First-principles data

supported Al_3 cluster on bare θ-TaN(0001), Ta-terminated, adsorption only, no surface reaction by r2SCAN+rVV10 (remark: this method missed its lab check; the program warned about an electronic state; the slab's magnetism may be an artefact) => energy of the heaped or upright form less the flat-lying form 2.59 eV
Ti_4 cluster on an h-BN monolayer, adsorption only, no surface reaction by r2SCAN+rVV10 (remark: this method missed its lab check) => energy of the heaped or upright form less the flat-lying form 0.23 eV
Ni_4 on clean α-Al2O3(0001), adsorption only, no surface reaction by DFT-PBEsol (remark: the same calculation in r2SCAN+rVV10 missed its lab check; the flat form isn't level) => energy of the heaped or upright form less the flat-lying form 0.35 eV
4-atom rhodium nucleus on α-cristobalite SiO2(101) bearing 4.9 single (non-geminal) silanols per nm², adsorption only, no surface reaction by rev-vdW-DF2 (remark: the same calculation in r2SCAN+rVV10 missed its lab check; may include a change of the surface itself; rests on an intact structure that is metastable against reacting with the surface) => energy of the heaped or upright form less the flat-lying form -0.56 eV